hydroxylated m-HfO2(-111) slab with 2.3 singly coordinated and 2.3 bridge-bonded OH groups per nm² of surface, Hf atom (in C6H17HfN2; bonded to H and 2 N, and to 2 O of the surface) of the adsorbed product of the step O-Hf(NEtMe)3* → O-HfH(NEtMe)2* + MeN=CHMe (earlier: Hf(NEtMe)4 binds at O-H and loses NEtMe as HNEtMe), coverage 0.76 per nm² by HSE06 ΔSCF on r2SCAN+rVV10 geometries (remark: not checked against measurements; the product may have lower forms; less sure for a transition metal in a compound) → Hf 4f7/2 binding energy shift relative to Hf bonded to 4 N in gas-phase Hf(NEtMe)4 0.41 eV